DFT results

When MnS4Ti [P2/m] is calculated with PBEsol+SOC, the net magnetic moment is 0.49 μB per atom.

We ran HSE06 on AgPt2S3 [P-3m1] and found that its hole mass (harmonic mean over directions) is 0.739 m_e.

We ran PBEsol on monoclinic Gd2O3 [C2/m] and found that its largest spin moment on one atom is 6.776 μB.

We ran PBEsol on a (11-20) film of SrGeF (about 8 Å thick (on the ordered crystal's own axes), with Si for the outermost Ge) and found that its calculated smallest direct gap is 0.340 eV.

When a neutral cobalt self-interstitial in CaCoRuSi2 [I-4m2] (25-atom supercell) is calculated with r²SCAN+rVV10, the density of states within about 0.4 eV of the Fermi level is 0.500 states/eV per atom.

When the (11-20) surface of CdHg3S2Te2 [R3m] (6.6 Å film) is calculated with r²SCAN, the ionization potential is 5.51 eV.

When a neutral zinc-site vacancy in Hg3S2Se2Zn [Cmm2] (32-atom host supercell, chemical potentials taken from the elemental phases) is calculated with r²SCAN+SOC (remark: doubtful: it includes the strain energy of another functional's geometry), the formation energy is 3.41 eV.

When AlPt2Y [P63/mmc] is calculated with LDA, the density of states within about 0.2 eV of the Fermi level is 0.499 states/eV per atom.

When Al8Mo3 [C2/m] is calculated with vdW-DF-cx, the density of states within about 0.4 eV of the Fermi level is 0.202 states/eV per atom.

When a neutral S vacancy (site 3 of 8) in HgZn7S8 [Cm] (32-atom cell, from the pure elements) is calculated with PBEsol, the formation energy is 3.70 eV.

When Bi substituting for Te in ZrNbSe2Te2 [P2/m] (1 in 8) is calculated with r²SCAN+D3(BJ), the density of states within about 0.4 eV of the Fermi level is 0.522 states/eV per atom.

We ran HSE06 on a (010)-oriented AlSb surface [Cm] (6.4 Å thick layer) (remark: doubtful) and found that its density of states within about 0.2 eV of the Fermi level is 0.176 states/eV per atom.

When a (100) slab of BaPdSn3 (with a thickness of about 10 Å) is calculated with HSE06, the calculated band gap is 0.00 eV.

When a lead atom occupying a bismuth lattice site (site 2 of 2) in Bi4SiTe7 [P-3m1] (6.25% Pb substitution) is calculated with HSE06, the calculated widest gap near the Fermi level is 0.669 eV and the calculated gap between filled and empty levels is 0.000 eV.

We ran PBEsol0 on MnO4S [Cmcm] and found that its net magnetic moment is 0.83 μB per atom.

We ran r²SCAN on a germanium atom occupying a gallium lattice site in CaGaPdSr [C2] (1 of 7 replaced) and found that its density of states within about 0.4 eV of the Fermi level is 0.582 states/eV per atom.